First-principles data

Calculations on PtNi₃ in No. 65 with DFT-PBE yield a magnetic moment of 0.55 μB per atom. In the lab, Ni0.75Pt0.25 (alloy) shows a saturation moment per atom of 0.44 μB.